[rev-vdW-DF2//r²SCAN+rVV10] clean Mo(110) surface, reaction C5H9O* + H2 → C5H10O + H* at a full inhibitor layer of pivalic acid (bound by tBuCOOH → C5H9O* + O* + ½ H2; 2.6 per nm²), surface cell area 1.54 nm² (remark: r2SCAN+rVV10 missed its lab check on layers' densities and losses): ΔE, separated reactants → adsorbed products = -0.46 eV, reaction energy from the separated reactants to the separated products = 1.70 eV, energy of the separated products relative to the separated reactants, with surface annealing = 1.55 eV, reaction energy for desorption of the gaseous product = 2.16 eV
[optB88-vdW//r²SCAN+rVV10] Si(110) surface with each topmost Si atom capped by one hydrogen atom, reaction Si-H* + Ru(tmm)(CO)3 → Si-Ru(CO)3(tmm·H)* (Ru(tmm)(CO)3 = tricarbonyl(trimethylenemethane)ruthenium), surface cell area 1.25 nm² (remark: not checked against measurements): ΔE, separated reactants → adsorbed products = 0.10 eV
[r²SCAN+rVV10] Ge(100)-(2×1) with H-Ge-Ge-H surface dimers (one H per dimer atom), reaction Si2H6 → SiH2(SiH3)* + H*, surface cell area 1.28 nm²: r(Si–Ge) for the bond formed, product structure = 2.38 Å, r(H–Ge) for the bond formed, product structure = 1.53 Å
[transition-state theory on r²SCAN+rVV10] clean Cu(111) surface, reaction Ta(NtBu)(NMe2)3 → Ta(NtBu)(NMe2)2* + NMe2* (Ta(NtBu)(NMe2)3 = (tert-butylimido)tris(dimethylamido)tantalum) at a full inhibitor layer of butanethiol (bound by BuSH → C4H9S* + ½ H2; 6.1 per nm²), at a gas pressure of 10 Pa, in a 1.48 nm² simulation cell (remark: not checked against measurements; a higher saddle may lie on the way; a product has no bond to the surface, and might desorb; a surface atom is drawn up, over an unknown barrier; from a constrained structure, not a true saddle; includes a rearrangement of the surface; with estimated vibrations): log kb (base 10, backward reaction, s⁻¹) at 250 °C = 7.3